First-principles data

| Compound | Space group | Functional | Remark | Formation enthalpy [eV atom⁻¹] |
|---|---|---|---|---|
| NbPt3SSe7 | Pm, #6 | optB88-vdW | doubtful: it includes the strain energy of another functional's geometry | -0.44 |
| ZrMoN2 | P-3m1, #164 | PET-OMat-S (machine-learned potential) | - | -0.87 |
| Ni3AuIn2 | I4mm, #107 | GGA-PBEsol | - | -0.06 |
| Sc5Al2P7 | C2/m, #12 | GGA-PBEsol | - | -1.14 |